an intermediate of the gas-phase ligand exchange MoO2Cl2 + Al(N(CH3)2)3 → MoO2(N(CH3)2)Cl + Al(N(CH3)2)2Cl, singlet, with both the old and the new bonds by ωB97X-D3(BJ) => Al-Cl distance (bond that the reaction forms) 2.23 Å, Al-Cl Mayer bond order (bond that the reaction forms) 0.72
an isolated pair of neutral N and Te atoms, lowest electronic state found, relative to the separate atoms by scalar-relativistic MP2 (remark: not checked against measurements) => interaction energy (0.15 Å apart) 11839.3 eV, interaction energy (0.2 Å apart) 6854.3 eV, interaction energy (0.25 Å apart) 4242.0 eV, interaction energy (0.3 Å apart) 2789.0 eV, interaction energy (0.35 Å apart) 1939.7 eV, interaction energy (0.4 Å apart) 1405.0 eV
SiH₂Br₂ adsorbate on a Mo/Si-terminated (110) slab of tetragonal MoSi₂ by r²SCAN+rVV10//rev-vdW-DF2 (remark: the same calculation in rev-vdW-DF2 missed its lab check on binding energies; a pose with a barely broken bond is lower; some starts fell apart, so it may be short-lived) => harmonic free energy of adsorption at 10 Pa (200 °C) -0.79 eV, harmonic free energy of adsorption at 10 Pa (300 °C) -0.53 eV, harmonic free energy of adsorption at 10 Pa (400 °C) -0.27 eV
monoclinic HfO2 [P21/c], Sc on Hf's site next to interstitial H, net spin 1 μB at charge +1 and 0 μB at charge 0 by HISS (remark: such values missed their lab check) => effective phonon energy (charge +1, along the +1/0 configuration coordinate) 27 meV, relaxation energy (charge 0, from the geometry of charge +1) 1.48 eV, Huang Rhys factor (charge 0, from the geometry of charge +1) 45, effective phonon energy (charge 0, along the +1/0 configuration coordinate) 29 meV, emission width at 0 K (electron capture at charge +1) 0.55 eV
aqueous half-reaction [Pd(OH)6]²⁻ + 2 H⁺ + 2 e⁻ ⇌ [Pd(OH)4]²⁻ + 2 H2O by DLPNO-CCSD(T)/CBS//B3LYP-D4 plus ωB97M-V/SMD solvation with no outer waters (remark: the same calculation in ωB97M-V/SMD missed its lab check; the method's mean absolute error on like measurements is 0.29 V) => standard reduction potential vs SHE 1.36 V
4H-SiC, Y_Si center, 4H polytype, charge 0, spin 1/2, on the quasi-cubic site of Si, about Cs symmetry, nucleus: Y with 5 C at 2.20 to 2.91 Å, part of the defect, 2.23 Å from the atom with the most spin by hybrid DFT (HSE06) => net spin on the atom (in its Voronoi cell) 0.085 electrons, net s spin on the atom (in its PAW sphere) 0.001 electrons, net p spin on the atom (in its PAW sphere) 0.074 electrons, net d spin on the atom (in its PAW sphere) 0.108 electrons, net f spin on the atom (in its PAW sphere) 0.008 electrons
Al in place of one Si atom 0.4 Å below the Sc-terminated ScSi(010) surface, axes c < a < b by rev-vdW-DF2 (remark: run without spin, though it may be magnetic) => height of Al above the clean surface's top atoms -0.26 Å, displacement of Al from the lattice site 0.14 Å, distance from Al to the nearest Si 2.54 Å, distance from Al to the nearest Sc 2.78 Å, Bader charge of Al -0.28 e, largest displacement of a host atom 0.07 Å
MnP-type PdSi by hybrid DFT (HSE06) (remark: not checked against measurements) => product ρλ of resistivity and mean free path (constant mean free path, along a) 10.9 ×10⁻¹⁶ Ω m², product ρλ of resistivity and mean free path (constant mean free path, along b) 14.9 ×10⁻¹⁶ Ω m², product ρλ of resistivity and mean free path (constant mean free path, along c) 16.6 ×10⁻¹⁶ Ω m², product ρλ of resistivity and mean free path (constant mean free path, averaged over directions) 13.7 ×10⁻¹⁶ Ω m²
Ti(OiPr)4 adsorbed on amorphous InGaZnO4 with 6.9 OH per nm², adsorbed without dissociation, 0.43/nm² by HSE06-D3//r²SCAN+rVV10 (remark: not checked against measurements; partly dissociated, with a bond stretched by over 18%; one small patch, and a learned potential made the glass; the surface is metastable, as it has a lower form; a bond of the surface opens) => adsorption energy (negative if bound) -2.60 eV
Zr(NEtMe)4 adsorbed on bare AlN(10-10), adsorbed without dissociation, 0.59/nm² by RPBE-D3//r²SCAN+rVV10 (remark: not checked against measurements; partly dissociated, with a bond stretched by over 18%) => adsorption energy (negative if bound) -5.32 eV
system of two uncharged Bi atoms in free space, pair energy minus the sum of the isolated-atom energies, lowest state found by scalar-relativistic Hartree-Fock (remark: not checked against measurements; lacks spin-orbit coupling, which matters here) => interaction energy (1.2 Å apart) 199.9 eV, interaction energy (1.3 Å apart) 131.7 eV, interaction energy (1.4 Å apart) 87.82 eV, interaction energy (1.5 Å apart) 59.07 eV, interaction energy (1.6 Å apart) 39.92 eV, interaction energy (1.8 Å apart) 18.11 eV
amorphous mixed oxide of indium, gallium and zinc in the atomic proportions 4:1:1, In atom (bonded to 5 O; 3.87 Å from the defect) at an O vacancy holding one H (charge -1; as H on metal; the missing O was bonded to 2 In and 2 Ga; nearest metals Ga at 1.8 Å, Ga at 2.2 Å, In at 2.3 Å, In at 2.3 Å and Ga at 3.4 Å) by LAK on r²SCAN geometries (remark: such values missed their lab check, which had only other elements; a learned potential made the glass; the structure isn't a minimum in HSE06; it may ionize in a larger cell; metals trap two of the electrons, and in HSE06 such forms are almost never as stable as charge +1) => quadrupole coupling C_Q of ¹¹⁵In -213 MHz
gas-phase reaction cyclo[C(CH(CH3)2)CH2CH2CH(CH3)CH2CH] → cyclo[C(C(CH2)(CH3))CH2CH2CH(CH3)CH2CH] + H2 by RPBE//PBE0-D3(BJ) (remark: not checked against measurements) => reaction enthalpy at 298 K 85.9 kJ/mol
Si–H oxidation in Si(SiH₃)F₂–H (Si model cluster) by HO₂⁻(aq), 3 additional explicit water molecules, 1 M etchant, stepwise oxidation by ωB97M-V/SMD//B3LYP-D4 (remark: this method missed its lab check) => Gibbs energy of the reactant complex relative to the separated reactants (25 °C) 15.9 kJ/mol, Gibbs energy of the intermediate relative to the separated reactants (adduct, 25 °C) -51.2 kJ/mol, Gibbs energy of the product complex relative to the separated reactants (25 °C) -502.7 kJ/mol
Nb(110) with a terrace Cl coverage of 3.3 nm⁻², etch step *NbCl + *Cl → NbCl2(g) (the Nb is an adatom, and takes Cl from the terrace), 1.23 nm^2 surface supercell by rev-vdW-DF2//r²SCAN+rVV10 (remark: not checked against measurements; its electronic state is in doubt) => reaction energy (to the adsorbed products, before desorption) 0.23 eV, reaction energy (to the adsorbed product in its lowest form found) 0.06 eV
adsorbate-free α-Al₂O₃(0001), reaction AlCl3* + TMEDA(g) → AlCl3(TMEDA)* (TMEDA = tetramethylethylenediamine) at a top Al atom (originally bonded to 3 O), 1.37 nm^2 surface supercell by HSE06-D3(BJ)//r²SCAN+rVV10 (remark: not checked against measurements; a state may be metastable) => reaction energy of the ligand's uptake 1.27 eV
gaseous WHF3⁻, anion of: trifluorohydridotungsten by ωB97M-V//ωB97X-D3(BJ) (remark: a ground state's spin is unsure) => ground-state spin multiplicity 2
stepped Si(001)-(2×1) (rebonded SB steps, otherwise clean), reaction Br* + H* → HBr(g) (recombinative desorption) at two neighbouring rebonded atoms at a step's foot (Si-Br and Si-H), periodic surface cell, 4.73 nm² by RPBE//r²SCAN+rVV10 (remark: not checked against measurements; a structure isn't fully relaxed; other bonds change too; the steps were kept buckled, though a level form with spins is lower in some methods) => reaction energy (to the separated products) 2.57 eV
an 8-layer stack of H-MoTe2 in AbA BcB CaC AbA BcB CaC AbA BcB stacking, sites lettered from the bottom, anions in capitals by rev-vdW-DF2 (remark: not checked against measurements) => mean electrostatic potential at layer 8's atoms minus layer 7's (from the bottom) -65.5 mV
the reaction SiH3N(CH3)2* → SiH2N(CH3)2* + H* on Ni/Si-terminated NiSi(111) precovered with 2.6 Si per nm², 1.16 nm² cell by RPBE//rev-vdW-DF2 (remark: the saddle is mainly another motion than the bond's breaking; the clean surface's value is doubtful; it binds differently on the clean surface) => energy of the transition state less that on the clean surface, both relative to the gas 0.60 eV
alpha-quartz SiO₂, Cr_Si center, spin magnetic moments of 2 and 3 μB in charge states 0 and -1, respectively by HSE06 + one-dimensional multiphonon theory (remark: from an extrapolated curve; other routes probably dominate; depends on where the coupling is taken; such values missed their lab check badly, and real capture can be far faster) => direct multiphonon capture cross-section at 300 K (electron capture at charge 0) 6.1e-23 cm², direct multiphonon capture cross-section at 150 K (electron capture at charge 0) 1.7e-23 cm², direct multiphonon capture cross-section at 450 K (electron capture at charge 0) 2.1e-22 cm², direct multiphonon capture coefficient at 300 K (electron capture at charge 0) 1e-15 cm³/s, activation energy of the capture cross-section near 300 K (electron capture at charge 0) 0.07 eV
Gd,Ge-codoped polar orthorhombic (Pca2_1) ZrO₂ with Gd on 6.25% and Ge on 3.12% of the cation sites and compensating vacancies on 1.56% of the O sites, cell and ions relaxed to zero stress, single Zr₂₉Gd₂GeO₆₃ SQS cell by DFT (PBEsol) (remark: not checked against measurements) => Hill bulk modulus 191 GPa, Hill shear modulus 82 GPa
wurtzite polymorph of Al₀.₇₅Sc₀.₂₅N with As substituting for 8.33 of every 100 anions, cell and ions relaxed to zero stress, single Al₃₆Sc₁₂N₄₄As₄ SQS cell by r²SCAN+rVV10 => effective coordination number of Al 3.7, mean bond length of Al 1.909 Å, effective coordination number of Sc 3.8, mean bond length of Sc 2.119 Å, effective coordination number of N 3.8, mean bond length of N 1.936 Å
free-standing (101) slab of polar orthorhombic (Pca21) ZrO₂ with 8 cation layers, ε_biaxial = +3%, 1 OH⁻(ads) on P+ and 1 H⁺(ads) on P− per cell of area 39 Å², polar axis ∥ [001] by r²SCAN+rVV10 (remark: not checked against measurements) => mean bond length of O bound to 2 cations (at the polarization's negative face) 1.99 Å, mean Bader charge of O bound to 2 cations (at the polarization's negative face) -1.25 e, mean bond length of O bound to 3 cations (at the polarization's negative face) 2.19 Å, mean Bader charge of O bound to 3 cations (at the polarization's negative face) -1.32 e, mean bond length of OH bound to 2 cations (at the polarization's negative face) 2.28 Å, mean Bader charge of OH bound to 2 cations (at the polarization's negative face) -0.72 e
IrAl(001)/KNbO₃(001)/IrAl(001) capacitor (P4mm film, Ir-terminated electrodes) under short-circuit boundary conditions, 17-cation-layer film, KO termination, CsCl-structured IrAl strained to the film lattice, abrupt monodomain model, polarization pointing from the first layer to the last by r²SCAN+rVV10 (remark: not checked against measurements; the electrode is strained by up to 6.1%) => mean cation Bader charge in cation plane 7 0.83 e, mean cation Bader charge in cation plane 8 2.86 e, mean cation Bader charge in cation plane 9 0.83 e, mean cation Bader charge in cation plane 10 2.86 e, mean cation Bader charge in cation plane 11 0.83 e, mean cation Bader charge in cation plane 12 2.86 e
O vacancy with 2 Y substituting for 2 neighboring Hf near the a-HfO₂/a-In₂O₃ interface, 0.0 Å from interface 1 on the amorphous HfO₂ side by DFT (r2SCAN) (remark: one site in one model; a lower structure may be missing; not checked against measurements) => passivation reaction energy (negative if exothermic) exchanging atoms with hcp Y and hcp Hf (Fermi level at mid-gap of amorphous In2O3) 3.20 eV
reaction SnH₂(g) + e⁻ → SnH⁺(g) + H(g) + 2e⁻ by r²SCAN-D4//ωB97X-D3(BJ) (remark: not checked against measurements) => thermochemical threshold energy at 0 K 9.99 eV
amorphous mixed oxide of indium, gallium and zinc in the atomic proportions 2:1:2, O atom (bonded to 1 In and 2 Zn; 3.11 Å from the defect) at an O vacancy holding one H (charge +1; as H on metal; the missing O was bonded to 3 In; nearest metals In at 2.1 Å, In at 2.1 Å, In at 2.6 Å, In at 3.3 Å and Zn at 3.5 Å) by DFT (r2SCAN) (remark: such values missed their lab check; a learned potential made the glass) => quadrupole coupling C_Q of ¹⁷O 4.87 MHz, field-gradient asymmetry η 0.42
c-In₂O₃, Ag_In center, charge 0, on the In site with 6 O at 2.13 to 2.23 Å, atom: O with 3 In at 2.06 to 2.13 Å and 1 Ag at 2.53 Å, 2.5 Å from the defect by r²SCAN ΔSCF (remark: such values missed their lab check) => core-level O 1s binding-energy shift (relative to the perfect crystal) -0.62 eV, initial-state part of the O 1s shift (relative to the perfect crystal) -0.68 eV, final-state (screening) part of the O 1s shift (relative to the perfect crystal) 0.06 eV
polar orthorhombic Hf₀.₅Zr₀.₅O₂ (space group 29) with cation-site Sm at 12.5% and compensating O vacancies on 3.12% of the O sublattice, cell and ions relaxed to zero stress, single Hf₁₄Zr₁₄Sm₄O₆₂ SQS cell by r²SCAN+rVV10 (remark: not checked against measurements; the polar phase is strongly distorted) => Hill bulk modulus 207 GPa, Hill shear modulus 90 GPa
gas-phase abstraction TaH3Cp2 + OH → TaH2Cp2 + H2O by collision theory for hard spheres 5 Å across (remark: not checked against measurements; no saddle was found, and the real rate may be far lower) => log10 of an upper bound on the rate constant in cm³ molecule⁻¹ s⁻¹ (100 °C, high-pressure limit) -9.3, log10 of an upper bound on the rate constant in cm³ molecule⁻¹ s⁻¹ (200 °C, high-pressure limit) -9.2, log10 of an upper bound on the rate constant in cm³ molecule⁻¹ s⁻¹ (300 °C, high-pressure limit) -9.2, log10 of an upper bound on the rate constant in cm³ molecule⁻¹ s⁻¹ (400 °C, high-pressure limit) -9.1
the aqueous equilibrium [Ga(H2O)6]³⁺ + HS⁻ ⇌ [Ga(HS)(H2O)5]²⁺ + H2O, ligand, in any protonation state: sulfide by r²SCAN-D4/SMD//B3LYP-D4 with 12 explicit outer waters (remark: the same calculation in ωB97M-V/SMD missed its lab check; the method's mean absolute error on like measurements is 1.9 log units) => log10 of the binding constant at 25 °C 4.5